Calculated properties

r²SCAN+rVV10 predicts that the reaction SiH2Cl* → SiH2* + Cl* (decomposition of an adsorbed fragment; the group's Cl moves to a surface Ge atom that is bonded to its site, and its Si atom bonds to a surface Ge atom that is bonded to its site) at neighbouring atoms of two dimers in one row (Ge-SiH2Cl and Ge-Cl) on otherwise clean Ge(001)-2×1 (2.56 nm² cell) has a ZPE correction to E$_{a}$ of -0.02 eV and a zero-point vibrational energy (ZPVE) correction to the reaction energy of -0.02 eV.

r²SCAN+rVV10 gives the reaction H* + H* → H2(g) (recombinative desorption) at the two atoms of one dimer (Ge-H and Ge-H) on H-covered Si(001)-2×1, with its top two layers of Ge (surface cell area 2.36 nm²) (remark: other bonds change too; the surface rearranged as it relaxed) a ZPE correction to E$_{a}$ of -0.12 eV and a zero-point vibrational energy (ZPVE) correction to the reaction energy for forming the separated products of -0.14 eV.

r²SCAN+rVV10 predicts that the ligand transfer F* + AlCl(CH3)2 → Cl* + AlF(CH3)2, which hands Cl to a top Al atom (originally bonded to 2 O and 2 F) on a-Al$_{2}$O$_{3}$ with 7.2 F/nm² (surface unit cell of 1.11 nm²) (remark: one patch of a glass that a learned potential made; the surface is metastable, as it has a lower form) has a ZPE correction to the activation energy from the adsorbed state of -0.01 eV, a ΔZPE of the transition state relative to the separated reactants of 0.04 eV, a ZPVE correction to the adsorption energy before reaction of 0.05 eV and a zero-point correction to ΔE$_{r}$, non-interacting reactants to non-interacting products of -0.01 eV.

r²SCAN+rVV10 predicts that the reaction O-InMe2* + O → O-InMe(CH2)* + OH (hydrogen abstraction by a radical; following O-H* + InMe3 → O-InMe2* + CH4; the grafted In is bonded to one O and one OH of the surface) on α-cristobalite SiO2(101) with 4.9 single silanols per nm² (1.63 nm² cell) has a ZPE correction to the activation energy relative to the adsorbed state of -0.15 eV, a ΔZPE (separated reactants → transition state) of -0.13 eV and a reaction zero-point energy change ΔZPE (infinitely separated reactants to infinitely separated products) of -0.14 eV.

r²SCAN+rVV10 predicts that the reaction Si-H* + HfBr4 → Si-HfBr3* + HBr (ligand exchange on a hydrogen-ended surface) on silicon (100)-(2×1) surface, dimer dangling bonds each saturated by one H (surface cell area 1.18 nm²) has a ZPE correction to the activation barrier, relative to the adsorbed state of -0.07 eV, a ZPE(TS) − ZPE(separated reactants) of -0.07 eV, a change in zero-point energy on adsorption, before reaction of 0.00 eV and a change in the reaction energy on including ZPE, for separated reactants going to separated products of -0.06 eV.

r²SCAN+rVV10 gives the reaction CH3* + H* → CH2* + H2(g) (elimination from an adsorbed fragment; the group's H leaves with the other site's H, and its C atom bonds to that site) at an atom of a step's edge and a top atom bonded to it (C-CH3 and Si-H) on 4H-SiC(0001) with single-bilayer steps and hydrogen passivation everywhere but the reaction site (surface cell area 2.62 nm²) a ZPE correction to E$_{a}$ of -0.17 eV and a zero-point vibrational energy (ZPVE) correction to the reaction energy for forming the separated products of -0.27 eV.

r²SCAN+rVV10 gives the etch step (*N)2Si(OH)2 + H2O(g) → (*N)Si(OH)3 + *NH (H2O breaking the Si-N back bond; once the site has reacted with 1 H2O) on amorphous Si$_{3}$N$_{4}$ functionalized with NH$_{2}$ (4.3/nm²) and NH (4.3/nm²) (reacting Si: initial d(Si-O) = 1.63, 1.66 Å, d(Si-N) = 1.75, 1.79 Å, 1.75 Å bond broken, 1.16 nm² supercell) (remark: one patch of a glass that a learned potential made; one site of one small amorphous model; the surface is metastable, as it has a lower form) a zero-point energy correction to the barrier relative to the adsorbed reactant of -0.08 eV, a ΔZPE (separated reactants → TS) of 0.03 eV and a change in zero-point energy upon adsorption, before reaction of 0.1 eV.

r²SCAN+rVV10 gives the reaction SiH2Cl2(g) → SiHCl2* + H* (dissociative adsorption) at the two atoms of one dimer (bare Si and bare Si) on clean (2×1)-reconstructed Si$_{0.75}$Ge$_{0.25}$(001) under −1.0% epitaxial strain, matched to Si (surface cell area 2.36 nm²) (remark: one random arrangement of the alloy) a ZPE correction to the activation barrier, relative to the adsorbed state of -0.01 eV, a ZPE(TS) − ZPE(separated reactants) of -0.01 eV, a change in zero-point energy on adsorption, before reaction of 0.00 eV and a change in the product's energy relative to the separated reactants on including ZPE of 0.02 eV.